Crystal & System & Functional & Remark & Shortest distance from the molecule's H to an inhibitor's H [Å] & Height of the precursor's Ru above the undisturbed layer's top heavy atom [Å] & Net Bader charge of the adsorbed molecule [e] \\
\hline
clean Ru(0001) surface & (1-ethyl-1,4-cyclohexadiene)(ethylbenzene)ruthenium adsorbed on a full inhibitor layer of ethanol (bound by EtOH → C2H5O* + ½ H2; 5.7 per nm²), less one molecule per cell,, lateral cell area: 1.57 nm² & r2SCAN+rVV10 & the inhibitors move aside, over an unknown barrier & 2.09 & 3.4 & 0.00 \\